DFT results

* SiO2 (amorphous, dried, strained and exposed Si, free OH: 1.4/nm²), C atom (in C2H6N; bonded to 3 H and N; one of 2 alike) of reacted ZrCp(NMe2)3 (split into C9H17N2Zr (on O) and C2H6N (on Si)), coverage 0.69 per nm²: r²SCAN ΔSCF on r²SCAN+rVV10 geometries (remark: not checked against measurements; one small patch, and a learned potential made the glass; the surface is metastable, as it has a lower form; other products may be lower) core-level C 1s binding-energy shift (relative to C bonded to 3 H and N in gaseous ZrCp(NMe2)3) 0.31 eV, initial-state part of the C 1s shift (relative to C bonded to 3 H and N in gaseous ZrCp(NMe2)3) 0.79 eV, final-state (screening) part of the C 1s shift (relative to C bonded to 3 H and N in gaseous ZrCp(NMe2)3) -0.48 eV